Compound, Symmetry, Case, Method, Remark, Result
Na2TlAs, P21/m, "(010) slab, 9.1 Å thin film", PET-OMat-S (machine-learned potential), -, surface energy 0.32 J m-2
Tl2CuAsO4, P21, "neutral Tl vacancy (4-fold site), 32-atom cell", DD-RSH-CAM, doubtful, calculated widest DOS gap near the Fermi level E_F 1.994 eV
CoPd3, I4/mmm, "(100) surface, 3.8 Å film", DFT-r2SCAN, -, mean density of states in a window of roughly ±0.2 eV centred on E_F 1.040 states/eV per atom; spin polarization near the Fermi level -67.51 %; maximum local spin moment 2.364 μB
RuIr2Co, I-4m2, "Pt on the Ru site (Pt(Ru)), 12.5% Pt doping", DFT-r2SCAN, "doubtful: the cells may be in different spin or electronic states, so their differences needn't come from the stated change", lattice constant a 3.780 Å; lattice parameter c 7.518 Å; mean distance between the dopant and its 12 nearest neighbours 2.692 Å; relative change in volume per atom 2.673 %
HfSnS4, P3m1, "neutral missing S atom (v(S)) (site 4 of 8), calculated in a cell of 48 atoms", PBE0, -, calculated widest DOS gap near the Fermi level E_F 1.990 eV; calculated highest occupied to lowest unoccupied eigenvalue gap 1.990 eV
ScAgGa, P63/mmc, "(11-20) surface, 4.4 Å film", GAM, -, mean density of states in a window of roughly ±0.2 eV centred on E_F 0.997 states/eV per atom
NaSrCuF6, P312, "neutral Ar at an interstitial site (Ar(i)), calculated in a cell of 27 atoms", DFT-HSE06, -, calculated widest DOS gap near the Fermi level E_F 4.558 eV; calculated highest occupied to lowest unoccupied eigenvalue gap 3.262 eV; net spin magnetization integrated over the cell 6 μB; maximum local spin moment 1.222 μB
Ni3Sn, P63/mmc, -, revTPSS, "doubtful: the average over energy may be far from the value at the Fermi level itself, and can even change the other way", mean density of states in a window of roughly ±0.4 eV centred on E_F 0.829 states/eV per atom